Q: What does DFT (r2SCAN) give for SnInSrH in No. 156?
A: The V/N is 24.8 Å^3/atom.

Q: What does DFT (LDA) give for Ru2Co2Cu2AlGa in P4mm (1 + 1 superlattice)?
A: The net spin moment is 0.38 μ_B/atom.

Q: What does DFT (PBEsol) give for HgCdSe2 in No. 123 (3:3 superlattice)?
A: The density of electronic states g(E) within roughly 0.4 eV on either side of the Fermi level is 0.394 states/eV per atom.

Task: estimate the DFT (r2SCAN) result for Nb2LuYO8 in No. 2 (2:2 superlattice).
Answer: mh* (harmonic average over directions) 1.826 mₑ

Q: What does SOGGA give for SnLa3Mg2 in No. 65?
A: The density of electronic states g(E) within roughly 0.4 eV on either side of the Fermi level is 0.924 states/eV per atom.

Task: estimate the vdW-DF-cx result for Ti3Ag3Pt2 in R-3m (1 + 1 superlattice).
Answer: theoretical E_gap 0.00 eV

Task: estimate the SevenNet-0 (machine-learned potential) result for Sc3SiS2 in No. 71.
Answer: θD^el 399.4 K

Task: estimate the PET-MAD-S 1.6 (machine-learned potential) result for Ag3Au3Sn2 in Pmm2 (1 + 1 superlattice).
Answer: G_Hill 16.09 GPa, E_VRH 45.42 GPa, νH 0.412, longitudinal sound speed in the polycrystalline material 2.939 km/s, isotropic aggregate VS 1.138 km/s and θD^el 143.3 K